Pd4Au3Ag2Sn3 [P-3m1] / PET-OMat-S (machine-learned potential) / lowest zone-center optical phonon frequency (negative if imaginary) 23.25 cm⁻¹